{"formula": "c-In2O3", "case": "defect pair of a molybdenum substitutional on indium and a gallium substitutional on indium, charge +1, spin 1, on the In site with 6 O at a mean 2.18 Å and the In site with 6 O at a mean 2.19 Å, about C1 symmetry, nucleus: In with 6 O at 2.11 to 2.28 Å, 3.38 Å from the atom with the most spin", "xc": "DD-PBE0 on HSE06 geometries", "remark": "the isotropic part lacks core polarization", "Fermi contact hyperfine parameter a of ¹¹⁵In [MHz]": 71.6, "anisotropic ¹¹⁵In hyperfine interaction constant b (A∥ = a + 2b) [MHz]": 1.15}